When a nitrogen substitutional on oxygen (next to 1 Ge and 2 Sn) in monoclinic SnGeO₄ (space group P2/c) (1 in 16) is calculated with DFT-PBEsol, the substitutional energy is 4.40 eV.

When a carbon substitutional on nitrogen (next to 6 Hf) in cubic Hf₃ZrN₄ (space group Pm3̄m) (1 in 16) is calculated with DFT-r2SCAN (remark: doubtful: it includes the strain energy of another functional's geometry), the substitutional energy is 1.06 eV.

We ran DFT-r2SCAN on a scandium substitutional on tantalum (site 2 of 2) in orthorhombic TiTa₃C₄ (space group Pmmm) (1 in 12) (remark: doubtful) and found that its substitutional energy is -0.73 eV.

When a nickel substitutional on iridium in monoclinic IrPt₃Si₄ (space group Pm) (1 in 4) is calculated with DFT-r2SCAN (remark: doubtful: it includes the strain energy of another functional's geometry), the substitutional energy is 0.72 eV.

We ran SevenNet-0 (machine-learned potential) on S substituting for F in BaCaF2Cl2 (space group P4mm) (1 in 8) and found that its substitutional energy is 5.07 eV.

When In substituting for Zn (site 3 of 4) in MgZn2S3 (space group R3m) (1 in 16) is calculated with MACE-MPA-0 (machine-learned potential), the substitutional energy is 0.61 eV.

When Pb substituting for Cu in CaCuP (space group P63/mmc) (1 in 8) is calculated with DFT-PBEsol, the substitutional energy is 2.62 eV.

When a copper substitutional on silver (site 4 of 4) in monoclinic Ag₉In₂Sn (space group P2/m) (1 in 18) is calculated with DFT-r2SCAN, the substitutional energy is 0.36 eV.

We ran PET-OMat-S (machine-learned potential) on V substituting for Mo in TaMoS4 (space group P-6m2) (under -1.2% of biaxial strain in the (0001) plane, 1 in 4) (remark: doubtful: it includes the strain energy of another functional's geometry) and found that its substitutional energy is -0.04 eV.

We ran DFT-PBEsol on Sn substituting for Si in YIr2Si2 (space group I4/mmm) (1 in 10) (remark: doubtful: it includes the strain energy of another functional's geometry) and found that its substitutional energy is 2.00 eV.

When an oxygen substitutional on nitrogen (site 2 of 4) in monoclinic YScAl₄N₆ (space group Cm) (1 in 18) is calculated with DFT-PBEsol, the substitutional energy is -1.59 eV.

When a substitutional arsenic impurity (site 2 of 2) in R8 Ge (1 in 32) is calculated with PET-OMAD-S (machine-learned potential), the substitutional energy is 0.17 eV.

When a selenium substitutional on phosphorus (next to 2 Ga and 2 In) in orthorhombic In₃GaP₄ (space group Amm2) (under +2.25% of biaxial strain in the (001) plane, 1 in 16) is calculated with DFT-PBEsol, the substitutional energy is 0.05 eV.

We ran DFT (LDA) on a phosphorus substitutional on tellurium in tetragonal Ti₂CTe₂ (space group I4/mmm) (1 in 10) (remark: doubtful: it includes the strain energy of another functional's geometry) and found that its substitutional energy is 0.38 eV.

We ran r²SCAN+rVV10 on a tellurium substitutional on sulfur in rhombohedral Tl₃SbS₃ (space group R3m) (1 in 12) (remark: doubtful: it includes the strain energy of another functional's geometry) and found that its substitutional energy is 0.71 eV.

We ran PBE+D3(BJ) on Sb substituting for Se (site 2 of 4) in WSSe (space group P3m1) (1 in 12) and found that its substitutional energy is 2.21 eV.